{"compound": "Si", "space_group": "Fd-3m, No. 227", "system": "(111) cleavage through a layer of substitutional S on Si sites, 1.95 S per nm² or 1 per 4 primitive cells of the plane, neutral cell, cut between atomic planes 2.36 Å apart, with S in the crystal before cleaving", "method": "DFT-r2SCAN", "q_Bader(S) [e]": -1.30, "closest S-Si contact [Å]": 2.183, "elongation along the sheet normal [Å]": 0.05}
{"compound": "2H-MoS2", "system": "H interstitial (H_i), 2H polytype, at the measured lattice, charge -1", "method": "DFT-r2SCAN", "average partial charge from Bader analysis of 2 sulfur atoms 4.5 Å away from the defect center [e]": -0.65, "average partial charge from Bader analysis of 2 sulfur atoms 5.4 Å away from the defect center [e]": -0.64}